First-principles data

| crystal | symmetry | case | method | substitutional energy [eV] |
|---|---|---|---|---|
| MoNi2Si3 | R3m, no. 160 | Ga-for-Si substitution (site 2 of 3), 1 in 12 | SevenNet-l3i5 (machine-learned potential) | 0.2 |